[r2SCAN+rVV10 with HSE06 band edges] Fm-3m NaF(100) grown on Fd-3m Gd2Ti2O7(100) (remark: 4f levels left out): valence offset (film less substrate) = -2.72 eV, conduction offset (film less substrate) = 1.62 eV
[HSE06 + SOC] junction between InAs and Al0.5625Ga0.4375As0.375Sb0.625 on a (001) InP substrate: electron barrier from the first layer into the second = 1.21 eV, hole barrier from the first layer into the second = -0.163 eV, calculated first layer's gap = 0.319 eV, calculated second layer's gap = 1.37 eV
[r2SCAN+rVV10] film of Fm-3m NaCl(100) on P4mm BaTiO3(100): work of separation = 1.13 J/m², shortest distance across = 2.50 Å, interface dipole = -0.0876 eV
[r2SCAN+rVV10] film of Fm-3m CaO(100) on P2/c GdTaO4(11-1): work of separation = 1.16 J/m², shortest distance across = 2.03 Å, interface dipole = -2.28 eV
[r2SCAN+rVV10 with HSE06 band edges] P6_3/mmc MoS2(0001) grown on P4_2/nmc ZrO2(101): valence offset (film less substrate) = 2.63 eV, conduction offset (film less substrate) = -1.62 eV
[r2SCAN+rVV10] film of P2_12_12_1 GeF2(100) on C2/m MgV2O6(001): work of separation = 0.443 J/m², shortest distance across = 1.79 Å, interface dipole = 0.338 eV
[r2SCAN+rVV10] film of Fm-3m SrO(100) on R-3c Ga2O3(01-12): work of separation = 2.37 J/m², shortest distance across = 2.04 Å, interface dipole = -3.06 eV
[r2SCAN+rVV10] film of Fm-3m Ar(111) on P2_1 Te2O5(001): work of separation = 0.139 J/m², shortest distance across = 3.29 Å, interface dipole = -0.111 eV
[r2SCAN+rVV10] I-42d ZnGeAs2(110) on Fd-3m Si(110): work of separation = 2.55 J/m², shortest distance across = 2.33 Å, interface dipole = -0.237 eV
[HSE06 + SOC] junction between Si1−xGex (x = 0.25) and Si1−xGex (x = 0.625) on a (001) Si0.75Ge0.25 substrate: electron barrier from the first layer into the second = 0.183 eV, hole barrier from the first layer into the second = -0.389 eV, calculated first layer's gap = 1.02 eV, calculated second layer's gap = 0.814 eV
[r2SCAN+rVV10 with HSE06 band edges] P-3m1 MgBr2(0001) covered by P6_3/mmc Ti2AlN(0001) (remark: this method failed a lab check: a barrier's change between two metals on one substrate): electron barrier = 1.22 eV, hole barrier = 4.24 eV
[r2SCAN+rVV10 with HSE06 band edges] P-3m1 MgBr2(0001) grown on F-43m ZnSe(110): valence offset (film less substrate) = -1.74 eV, conduction offset (film less substrate) = 1.38 eV
[r2SCAN] CdIn2GeN4 [Pmn2_1, #31]: bulk modulus = 150 GPa
[r2SCAN] Sc4Ta2W2Co11 [R-3m, #166]: net magnetic moment = 0.00 μB per atom
[r2SCAN] PaCoNi2Be2 [Cmmm, #65]: volume = 12.0 Å³ per atom
[r2SCAN+rVV10 with HSE06 band edges] P6_3/mmc BN(0001) grown on P-6m2 GaSe(0001), fit 2: valence offset (film less substrate) = -1.16 eV, conduction offset (film less substrate) = 2.58 eV
[a dielectric-dependent hybrid + SOC] junction between BiAlxSc1−xO3 (x = 0.75) and NaSbO3 on a (001) SrTiO3 substrate (remark: this method failed a lab check: barrier for electrons): electron barrier from the first layer into the second = -1.29 eV
[r2SCAN+rVV10] film of Fm-3m Pd(111) on Im-3m Cr(111): work of separation = 4.32 J/m², shortest distance across = 2.47 Å, contact potential = 1.59 eV
[r2SCAN+rVV10 with HSE06 band edges] P6_3/mmc WSe2(0001) grown on P6_3/mmc MoSe2(0001): valence offset (film less substrate) = 0.169 eV, conduction offset (film less substrate) = 0.183 eV [lab value: the interface of WSe2 with MoSe2: valence band offset 300 meV (WSe2's edge is the higher, monolayer heterobilayer, valence band edge at K, sub-micrometer ARPES)]
[TASK] Zn3SiO4(O2) [C222_1, #20]: calculated excess of the least direct gap over the band gap in TASK = 0.03 eV
[r2SCAN+rVV10 with HSE06 band edges] P6_3mc CdBr2(0001) [4H polytype] grown on C2/m MnPS3(001): valence offset (film less substrate) = -1.14 eV, conduction offset (film less substrate) = -0.243 eV
[r2SCAN+rVV10] Fm-3m MgO(100) on Imma Zn2SnO4(010) [spinel (110)]: work of separation = 1.32 J/m², shortest distance across = 2.05 Å, interface dipole = -1.46 eV
[r2SCAN+rVV10 with HSE06 band edges] Fm-3m SrO(100) covered by Fm-3m NbC(100) (remark: this method failed a lab check: a barrier's change between two metals on one substrate): electron barrier = 1.64 eV, hole barrier = 3.14 eV
[r2SCAN+rVV10 with HSE06 band edges] Pnma LaScO3(100) grown on P-4m2 HgCdTe2(100) [zincblende (110)]: valence offset (film less substrate) = -2.42 eV, conduction offset (film less substrate) = 2.98 eV